Calculated properties

Q: What does HSE06 give for the Cr_Rh defect in tetragonal RhSn2 intermetallic (space group I4/mcm) (1 out of 8) (remark: doubtful)?
A: The total spin magnetic moment of the cell is 2.992 μ_B.

Q: What does r²SCAN give for a neutral Ag vacancy (site 3 of 3) in Ag3In (space group C2/m) (32-atom cell)?
A: The N(E) within ~0.4 eV of E_F is 0.309 states/eV per atom.